DFT results

Task: estimate the DFT (r2SCAN) result for the (101) surface of Zr3Au2In [P4/mmm] (12.0 Å film).
Answer: WF 3.87 eV

Q: What does DFT (r2SCAN) give for the (11-20) facet of hexagonal YHfPt4Ga2 intermetallic [P-6m2] (6.4 Å slab)?
A: The WF is 4.18 eV.

Task: estimate the r2SCAN+SOC result for the (101) facet of tetragonal TaV2W3 intermetallic [P4/mmm] (11.8 Å slab).
Answer: WF 3.96 eV

Q: What does DFT (PBEsol) give for the (11-20) facet of rhombohedral Mg4RhAu2Ag intermetallic [R-3m] (6.8 Å slab)?
A: The WF is 4.19 eV.

Task: estimate the vdW-DF-cx result for the (11-20) facet of rhombohedral indium bismuth telluride (InBiTe2) [R-3m] (6.7 Å slab) (remark: doubtful).
Answer: WF 4.21 eV

Task: estimate the DFT (PBEsol) result for the (001) facet of orthorhombic Ti2TaCo3 intermetallic [Imma] (11.8 Å slab).
Answer: WF 4.41 eV

Task: estimate the DFT (r2SCAN) result for the (10-10) facet of hexagonal CrRh2 intermetallic [P63/mmc] (6.9 Å slab) (remark: doubtful).
Answer: WF 4.54 eV

Task: estimate the OFR2 result for a 2D form of trigonal PtPdTe3S [P3m1] (number of layers: 1) (remark: doubtful).
Answer: WF 4.23 eV

Q: What does DFT (PBEsol) give for the (100) surface of SrPdAuAs2 [P4/nmm] (8.9 Å film)?
A: The WF is 4.08 eV.

Task: estimate the DFT (r2SCAN) result for the (110) facet of tetragonal MnCo2Ga3 intermetallic [P4/mmm] (7.8 Å slab) (remark: doubtful).
Answer: WF 4.71 eV

Task: estimate the DFT (r2SCAN) result for the (0001) facet of hexagonal Ca3Mg4 intermetallic [P63/m] (5.4 Å slab).
Answer: WF 3.17 eV

Task: estimate the DFT (PBEsol) result for the (110) facet of orthorhombic YSc2Cu intermetallic [Cmcm] (4.2 Å slab).
Answer: WF 3.11 eV

Q: What does r2SCAN+SOC give for the (100) facet of orthorhombic rhodium platinum boride (RhPt2B) [Pmmn] (4.2 Å slab)?
A: The WF is 5.11 eV.

Q: What does DFT (PBEsol) give for the (001) surface of Ti5Co6Zn [Immm] (12.4 Å film)?
A: The WF is 4.49 eV.

Q: What does DFT (PBEsol) give for a (110) film of La3Ag2Zn (about 11 Å thick ({110} on the underlying cubic axes), with Y for the outermost La)?
A: The WF is 3.35 eV.

Q: What does r2SCAN+SOC give for the (100) facet of tetragonal Au4Cu3 intermetallic [I4/mmm] (7.3 Å slab)?
A: The WF is 4.73 eV.

Q: What does DFT (PBEsol) give for the (101) surface of Ta5Nb4Ru [P4/mmm] (9.5 Å film)?
A: The WF is 3.66 eV.

Q: What does DFT (r2SCAN) give for the (10-10) surface of Hf6ZrTi2 [P6/mmm] (8.4 Å film)?
A: The WF is 3.28 eV.

Q: What does DFT (r2SCAN) give for a slab cut parallel to the (010) plane of Y2PtGa2 intermetallic (≈8-Å-thick layer, indices in the ordered crystal's lattice basis)?
A: The WF is 3.82 eV.

Task: estimate the DFT (r2SCAN) result for the (001) surface of LaRhSn2 [Cmcm] (9.2 Å film).
Answer: WF 4.10 eV

Task: estimate the DFT (PBEsol) result for the (11-20) facet of trigonal Ta2W3Mo4 intermetallic [P-3m1] (8.9 Å slab).
Answer: WF 4.69 eV

Task: estimate the hybrid DFT (HSE06) result for a slab cut parallel to the (110) plane of vanadium oxide (VO2) (ca. 13 Å thick, outermost oxygen exchanged for selenium).
Answer: WF 5.66 eV

Q: What does r2SCAN+D3(BJ) give for the (110) facet of tetragonal NbRhAu intermetallic [I4mm] (11.9 Å slab)?
A: The WF is 4.87 eV.

Task: estimate the hybrid DFT (HSE06) result for the (100) facet of tetragonal YZrBi intermetallic [I4/mmm] (8.5 Å slab).
Answer: WF 3.69 eV

Task: estimate the DFT (r2SCAN) result for the (100) facet of tetragonal cerium iridium germanide (CeIr2Ge2) [P4/nmm] (4.2 Å slab) (remark: doubtful).
Answer: WF 3.68 eV

Task: estimate the DFT (PBEsol) result for a (110) film of NbRh2Al3 (about 8 Å thick (on the ordered crystal's own axes)).
Answer: WF 4.59 eV

Q: What does MVS give for the (101) facet of tetragonal AuAl intermetallic [I4/mcm] (10.5 Å slab)?
A: The WF is 4.01 eV.

Task: estimate the DFT (r2SCAN) result for a slab cut parallel to the (110) plane of Y4PtIn3 intermetallic (≈10-Å-thick layer, indices in the ordered crystal's lattice basis).
Answer: WF 3.43 eV

Task: estimate the DFT (r2SCAN) result for the (100) facet of tetragonal Ni2MnGa intermetallic [I4/mmm] (5.6 Å slab).
Answer: WF 4.39 eV

Q: What does DFT (r2SCAN) give for the (11-20) facet of trigonal YInSn intermetallic [P3m1] (9.1 Å slab)?
A: The WF is 3.80 eV.

Q: What does DFT (r2SCAN) give for the (110) facet of C54 TiSi2 (4.1 Å slab)?
A: The WF is 3.82 eV.
In experiments on TiSi2 (Fddd), the work function is 3.95 eV.

Task: estimate the hybrid DFT (HSE06) result for the (001) facet of orthorhombic Ru5PdGa6 intermetallic [Immm] (12.7 Å slab).
Answer: WF 4.77 eV